1. Cd<sub>4</sub>Al (space group Immm): DFT (r2SCAN) (remark: without LO-TO splitting) highest phonon wavenumber at q = 0 (without LO–TO splitting) 182 cm-1